DFT results

Task: estimate the transition-state theory on rev-vdW-DF2//r2SCAN+rVV10 (no better than guessing on published processes) result for the initial uptake of tricarbonyl(trimethylenemethane)ruthenium after the inhibitor 3-hexyne (100 Pa; a full layer wherever it stays) on uncovered TiN(100) vs. amorphous Si3N4 functionalized with NH2 at 4.3/nm² and NH at 4.3/nm² (precursor at 10 Pa) (remark: this method missed its lab check on sticking probabilities; first steps on ideal surfaces, not a film's selectivity; one patch of a glass that a learned potential made; the limits are for a further step that takes 1 s or no time; the slab has a lower form; this approach missed its lab check on selectivity; uptake on TiN(100) is rough).
Answer: lower limit of log10 of the uptake rate on TiN(100) over that on Si3N4 (150 °C) 3.8, lower limit of log10 of the uptake rate on TiN(100) over that on Si3N4 (250 °C) 0.6, lower limit of log10 of the uptake rate on TiN(100) over that on Si3N4 (350 °C) -15.1, upper limit of log10 of the uptake rate on TiN(100) over that on Si3N4 (150 °C) 13.7, upper limit of log10 of the uptake rate on TiN(100) over that on Si3N4 (250 °C) 12.0 and upper limit of log10 of the uptake rate on TiN(100) over that on Si3N4 (350 °C) -5.3